First-principles data

| Compound | System | Theory | Remark | ΔE of reaction with adsorbates at infinite separation [eV] |
|---|---|---|---|---|
| surface reaction RuO3_ads → RuO2_ads + O_ads on Ru(0001) with 3.9 × 10¹⁴ cm⁻² of preadsorbed C | A = 1.02 nm² | r2SCAN+rVV10//rev-vdW-DF2 | this method puts whole depositions too far uphill; the layer rearranges into a higher form than its reference, and a lower one may exist; an adsorbed state may be short-lived; the search may have missed a lower arrangement of the layer | -0.59 |
| reaction CH* → C* + H* on Si-terminated NbSi2(10-12) | - | RPBE//rev-vdW-DF2 | not checked against measurements | 0.72 |
| reaction Co(CH3NC(CH3)NCH2)(Me-amd)* → Co(Me-amd)* + CH3NC(CH3)NCH2* on Co(0001) | Me-amd: N,N'-dimethylacetamidinate | r2SCAN+rVV10//rev-vdW-DF2 | this method puts whole depositions too far uphill; its magnetic state may differ from rev-vdW-DF2's | -0.26 |
| AlH(CH3)2Cl* dissociation to Al(CH3)2Cl* + H* on the Al3Sc(111) surface exposing both Al and Sc | - | rev-vdW-DF2 | this method puts whole depositions too far uphill | -0.24 |